First-principles data

## reaction Ir(MeCp)(chd)* → Ir(MeCp)* + chd* on Ir(111) precovered with 5.6 CO per nm², 1.61 nm² cell, chd: 1,3-cyclohexadiene
harmonic transition-state theory on RPBE//rev-vdW-DF2 results
remark: includes a transfer of charge that depends on the cell, and is probably overstated; DFT didn't follow the whole path; may be too fast, as any rise to the separated fragments isn't counted; the reactant is unbound in this method, so this means little
log10 of the forward rate coefficient in s⁻¹ at 200 °C: -8.1
log10 of the forward rate coefficient in s⁻¹ at 300 °C: -4.6
log10 of the forward rate coefficient in s⁻¹ at 400 °C: -2.1

## surface reaction W(cyclo[CCHCHCHCHCH])_ads → W_ads + cyclo[CCHCHCHCHCH]_ads on W(110)
harmonic transition-state theory on RPBE//rev-vdW-DF2 results
remark: an adsorbate's ring lies on the surface, and has nearly left its metal
log10 of the forward rate coefficient in s⁻¹ at 200 °C: 4.8
log10 of the forward rate coefficient in s⁻¹ at 300 °C: 6.3
log10 of the forward rate coefficient in s⁻¹ at 400 °C: 7.3

## reaction Ru(chd)(CO)3* → Ru(cyclo[CH2CHCHCHCHCH])(CO)3* + H* on Ru/Si-terminated CsCl-type RuSi(110), chd: 1,3-cyclohexadiene
harmonic transition-state theory on r²SCAN+rVV10//rev-vdW-DF2 results
remark: the same calculation in rev-vdW-DF2 missed its lab check on barriers; the barrier may be too low, as DFT didn't follow the whole path; the barrier may be far too high, as the path may not begin at the reactant's lowest pose
log10 of the forward rate coefficient in s⁻¹ at 200 °C: -7.2
log10 of the forward rate coefficient in s⁻¹ at 300 °C: -3.3
log10 of the forward rate coefficient in s⁻¹ at 400 °C: -0.6
log10 of the reaction probability per gas-surface collision at 300 °C: -5.3

## reaction Ru(EtCp)(dmpd)* → Ru(EtCp)* + dmpd* on Ru(0001) precovered with 3.8 NH per nm², 1.59 nm² cell, dmpd: 2,4-dimethylpentadienyl
harmonic transition-state theory on r²SCAN+rVV10//rev-vdW-DF2 results
remark: the same calculation in rev-vdW-DF2 missed its lab check on clean surfaces' barriers; the barrier may be too high, as the path starts above the reactants' lowest state; the path may rise further; only an estimate, as no saddle converged; may be too fast, as any rise to the separated fragments isn't counted
log10 of the forward rate coefficient in s⁻¹ at 200 °C: -2.2
log10 of the forward rate coefficient in s⁻¹ at 300 °C: 0.4
log10 of the forward rate coefficient in s⁻¹ at 400 °C: 2.2
decadic logarithm of the reactive sticking coefficient at 300 °C in the absence of blocking by the layer: -6.8

## reaction Al(hfac)(CH3)2* → Al(hfac)(CH3)* + CH3* on Rh(111), hfac: hexafluoroacetylacetonate
harmonic transition-state theory on r²SCAN+rVV10//rev-vdW-DF2 results
remark: the same calculation in rev-vdW-DF2 missed its lab check on barriers; a bond is so stretched that an adsorbate may be little more than its pieces; the slab's lower magnetic state isn't used
log10 of the forward rate coefficient in s⁻¹ at 200 °C: 10.8
log10 of the forward rate coefficient in s⁻¹ at 300 °C: 11.2
log10 of the forward rate coefficient in s⁻¹ at 400 °C: 11.5

## CH3CCCHCCHCH* → CHCHCCHC* + CH3C* on Co/Si-terminated CoSi2(110)
harmonic transition-state theory on optB88-vdW//rev-vdW-DF2 results
remark: the same calculation in rev-vdW-DF2 missed its lab check on barriers
log10 of the forward rate coefficient in s⁻¹ at 200 °C: 0.6
log10 of the forward rate coefficient in s⁻¹ at 300 °C: 2.6
log10 of the forward rate coefficient in s⁻¹ at 400 °C: 4.0
log10 of the reverse rate constant in s⁻¹ at 300 °C, per site at unit coverages: 3.5

## MoCl5(ads) → MoCl4(ads) + Cl(ads) on Si-terminated Mo3Si(110), CH3-precovered at 5.9 nm⁻², 1.35 nm² cell
harmonic transition-state theory on rev-vdW-DF2 results
remark: this method missed its lab check on clean surfaces' barriers; the layer rearranges into a higher form than its reference, and a lower one may exist; may be too fast, as any rise to the separated fragments isn't counted
log10 of the forward rate coefficient in s⁻¹ at 200 °C: 8.5
log10 of the forward rate coefficient in s⁻¹ at 300 °C: 9.3
log10 of the forward rate coefficient in s⁻¹ at 400 °C: 9.8
decadic logarithm of the reactive sticking coefficient at 300 °C in the absence of blocking by the layer: 0.0

## the reaction Ni(Me-amd)2* + H* → Ni(Me-amd)* + HMe-amd* on Al/Ni-terminated NiAl(110) precovered with 11.0 H per nm², 1.64 nm² cell, HMe-amd: N,N'-dimethylacetamidine, Me-amd: N,N'-dimethylacetamidinate
harmonic transition-state theory on rev-vdW-DF2 results
remark: this method missed its lab check on clean surfaces' barriers; the barrier may be far too high, as the path may not begin at the reactant's lowest pose; the surface itself rearranges; the layer rearranges into a higher form than its reference, and a lower one may exist; the path's real top is probably higher; the barrier may be too low, as DFT didn't follow the whole path; a lower path may have been missed; only an estimate, as no saddle converged; may be too fast, as any rise to the separated fragments isn't counted
log₁₀(k1/s⁻¹), forward step, per site with θ = 1 for each adsorbed reactant, T = 200 °C: -13.5
log₁₀(k1/s⁻¹), forward step, per site with θ = 1 for each adsorbed reactant, T = 300 °C: -8.7
log₁₀(k1/s⁻¹), forward step, per site with θ = 1 for each adsorbed reactant, T = 400 °C: -5.4

## reaction TiCpCl3* → TiCl3* + (Cp)* on Si-terminated C54-TiSi2(111) precovered with 3.3 (Cp) per nm², 1.82 nm² cell
harmonic transition-state theory on r²SCAN+rVV10//rev-vdW-DF2 results
remark: the same calculation in rev-vdW-DF2 missed its lab check on clean surfaces' barriers; only an estimate, as no saddle converged; may be too fast, as any rise to the separated fragments isn't counted
log10 of the forward rate coefficient in s⁻¹ at 200 °C: -14.1
log10 of the forward rate coefficient in s⁻¹ at 300 °C: -9.2
log10 of the forward rate coefficient in s⁻¹ at 400 °C: -5.7
decadic logarithm of the reactive sticking coefficient at 300 °C in the absence of blocking by the layer: -21.0

## cyclo[CCHCHCHCHCH]_ad → CHCHCHCHCCH_ad on the (111) surface of Cu
harmonic transition-state theory on RPBE//rev-vdW-DF2 results
log10 of the forward rate coefficient in s⁻¹ at 200 °C: -17.4
log10 of the forward rate coefficient in s⁻¹ at 300 °C: -12.1
log10 of the forward rate coefficient in s⁻¹ at 400 °C: -8.4
log10 of the reverse rate constant in s⁻¹ at 300 °C: 5.7

## AlI3* → AlI2* + I* on Ta-precovered, Al-terminated Al3Ta(110) (17.9 Ta/nm²), 1.4 nm² cell
harmonic transition-state theory on RPBE//rev-vdW-DF2 results
remark: an adsorbed state may be short-lived; it may split as it lands; may be too fast, as any rise to the separated fragments isn't counted; further bonds break past the saddle
log10 of the forward rate coefficient in s⁻¹ at 200 °C: 11.7
log10 of the forward rate coefficient in s⁻¹ at 300 °C: 11.8
log10 of the forward rate coefficient in s⁻¹ at 400 °C: 11.9

## *Ta(CH3)3Cl2 + *H → *Ta(CH3)3Cl + *HCl step over N-terminated ε-phase TaN(10-11)
harmonic transition-state theory on optB88-vdW//rev-vdW-DF2 results
remark: the same calculation in rev-vdW-DF2 missed its lab check on barriers; a much lower path may exist; only an estimate, as no saddle converged; a reactant or product has no intact minimum
log₁₀(k1/s⁻¹), forward step, per site with θ = 1 for each adsorbed reactant, T = 200 °C: -14.8
log₁₀(k1/s⁻¹), forward step, per site with θ = 1 for each adsorbed reactant, T = 300 °C: -9.8
log₁₀(k1/s⁻¹), forward step, per site with θ = 1 for each adsorbed reactant, T = 400 °C: -6.2

## bond-breaking step MoO2Cl2* → MoO2Cl* + Cl* on chlorine-precovered molybdenum (321), 7.2 Cl nm⁻², 1.11 nm² cell
harmonic transition-state theory on r²SCAN+rVV10//rev-vdW-DF2 results
remark: the same calculation in rev-vdW-DF2 missed its lab check on clean surfaces' barriers; the layer rearranges into a higher form than its reference, and a lower one may exist; the saddle is mainly another motion than the bond's breaking; may be too fast, as any rise to the separated fragments isn't counted
log10 of the forward rate coefficient in s⁻¹ at 200 °C: 7.8
log10 of the forward rate coefficient in s⁻¹ at 300 °C: 8.7
log10 of the forward rate coefficient in s⁻¹ at 400 °C: 9.3
decadic logarithm of the reactive sticking coefficient at 300 °C in the absence of blocking by the layer: 0.0

## the reaction Ni(CH2CHCH2)* → Ni* + CH2CHCH2* on Ni/Si-terminated NiSi(010) (axes b < a < c)
harmonic transition-state theory on RPBE//rev-vdW-DF2 results
remark: only an estimate, as no saddle converged
log10 of the forward rate coefficient in s⁻¹ at 200 °C: 6.2
log10 of the forward rate coefficient in s⁻¹ at 300 °C: 7.5
log10 of the forward rate coefficient in s⁻¹ at 400 °C: 8.3
log10 of the reverse rate constant in s⁻¹ at 300 °C, per site at unit coverages: 8.7

## decomposition of SiI4* into SiI3* and I* over the Mo/Si-terminated (110) facet of MoSi2 in its tetragonal phase
harmonic transition-state theory on optB88-vdW//rev-vdW-DF2 results
remark: the same calculation in rev-vdW-DF2 missed its lab check on barriers; the barrier may be too low, as DFT didn't follow the whole path
log10 of the forward rate coefficient in s⁻¹ at 200 °C: 9.4
log10 of the forward rate coefficient in s⁻¹ at 300 °C: 10.0
log10 of the forward rate coefficient in s⁻¹ at 400 °C: 10.3
log10 of the reverse rate constant in s⁻¹ at 300 °C, per site at unit coverages: 2.6
log10 of the reaction probability per gas-surface collision at 300 °C: 0.0

## the reaction RuH2(PF3)4* → RuH(PF3)4* + H* on Al/Ru-terminated RuAl(110)
harmonic transition-state theory on RPBE//rev-vdW-DF2 results
remark: a pose with a barely broken bond is lower; an earlier saddle may be higher; further bonds break past the saddle; the reactant is unbound in this method, so this means little
log10 of the forward rate coefficient in s⁻¹ at 200 °C: 11.2
log10 of the forward rate coefficient in s⁻¹ at 300 °C: 11.5
log10 of the forward rate coefficient in s⁻¹ at 400 °C: 11.7